Q: What does r2SCAN with HSE06 band edges give for the point defect O_N in trigonal ordered In₀.₂₅Ga₀.₇₅N (P3m1) (1b site at (1/3, 2/3, 0.92), chemical potentials set by the host's decomposition phases)?
A: The formation energy (charge +1, Fermi level at VBM) is -1.43 eV and the formation energy (charge 0, Fermi level at VBM) is 0.41 eV.

Q: What does r2SCAN with HSE06 band edges give for the point defect V_S in orthorhombic Mg₂CdS₃ (Fdd2) (16b position, fractional coordinates 0.01, 0.08, 0.88, optimal growth conditions for forming the defect) (remark: further charges may be stable)?
A: The formation energy (charge +2, Fermi level at VBM) is -1.64 eV, the formation energy (charge +1, Fermi level at VBM) is 0.44 eV and the formation energy (charge 0, Fermi level at VBM) is 1.86 eV.

Task: estimate the r2SCAN with HSE06 band edges result for the point defect Eu_Zn in zincblende ZnSe (F4̄3m) (growth conditions giving the lowest defect formation energy) (remark: further charges may be stable).
Answer: formation energy (charge 0, Fermi level at VBM) 1.75 eV

Q: What does r2SCAN with HSE06 band edges give for P on Si's site in LaSiBO5 (P31) (in the growth that favours it most)?
A: The formation energy (charge +1, Fermi level at VBM) is -3.13 eV, the formation energy (charge 0, Fermi level at VBM) is 2.57 eV, the formation energy (charge -1, Fermi level at VBM) is 6.47 eV, the formation energy (charge -2, Fermi level at VBM) is 12.62 eV and the formation energy (charge -3, Fermi level at VBM) is 18.11 eV.

Task: estimate the r2SCAN with HSE06 band edges result for the point defect V_Sn in cubic Sr₆SnO₈ (Fm3̄m) (growth conditions giving the lowest defect formation energy).
Answer: formation energy (charge +4, Fermi level at VBM) 3.24 eV, formation energy (charge +3, Fermi level at VBM) 2.83 eV, formation energy (charge +2, Fermi level at VBM) 3.82 eV, formation energy (charge +1, Fermi level at VBM) 4.67 eV, formation energy (charge -1, Fermi level at VBM) 7.38 eV and formation energy (charge -2, Fermi level at VBM) 8.93 eV

Task: estimate the r2SCAN with HSE06 band edges result for the point defect F_S in monoclinic Sr₂P₂S₆ (P2₁/c) (4e site at (0.09, 0.2, 0.94), most favorable growth conditions for the defect) (remark: further charges may be stable).
Answer: formation energy (charge +1, Fermi level at VBM) -0.47 eV and formation energy (charge -1, Fermi level at VBM) 3.48 eV

Task: estimate the r2SCAN+rVV10 with HSE06 band edges result for interstitial H in La10Se19 (P42/n) (in the growth that favours it most).
Answer: formation energy (charge +1, Fermi level at VBM) 0.77 eV and formation energy (charge -1, Fermi level at VBM) 2.28 eV

Task: estimate the r2SCAN+rVV10 with HSE06 band edges result for the point defect Caᵢ in orthorhombic Ca₂SiSe₄ (Pnma) (growth conditions giving the lowest defect formation energy) (remark: further charges may be stable).
Answer: formation energy (charge +2, Fermi level at VBM) -0.84 eV, formation energy (charge +1, Fermi level at VBM) 1.68 eV and formation energy (charge 0, Fermi level at VBM) 4.06 eV

Q: What does r2SCAN+rVV10 with HSE06 band edges give for the point defect S_Se in trigonal MoSeS (P3̄m1) (growth conditions giving the lowest defect formation energy)?
A: The formation energy (charge 0, Fermi level at VBM) is -0.04 eV.

Task: estimate the r2SCAN with HSE06 band edges result for the point defect Hᵢ in monoclinic TiSnO₄ (Cm) (growth conditions giving the lowest defect formation energy) (remark: further charges may be stable).
Answer: formation energy (charge +1, Fermi level at VBM) -2.07 eV and formation energy (charge 0, Fermi level at VBM) 1.10 eV

Task: estimate the r2SCAN+rVV10 with HSE06 band edges result for the point defect Teᵢ in cubic ordered Cd₀.₇₅Zn₀.₂₅Te (P4̄3m) (growth conditions giving the lowest defect formation energy).
Answer: formation energy (charge +3, Fermi level at VBM) 2.26 eV, formation energy (charge +2, Fermi level at VBM) 1.64 eV, formation energy (charge +1, Fermi level at VBM) 1.51 eV, formation energy (charge 0, Fermi level at VBM) 1.85 eV, formation energy (charge -1, Fermi level at VBM) 3.87 eV and formation energy (charge -2, Fermi level at VBM) 5.48 eV

Q: What does r2SCAN with HSE06 band edges give for the point defect V_Ca in monoclinic ordered Sr₀.₇₅Ca₀.₂₅HfO₃ (Pm) (growth conditions giving the lowest defect formation energy)?
A: The formation energy (charge +2, Fermi level at VBM) is 2.65 eV, the formation energy (charge +1, Fermi level at VBM) is 2.94 eV, the formation energy (charge -1, Fermi level at VBM) is 4.76 eV and the formation energy (charge -2, Fermi level at VBM) is 5.98 eV.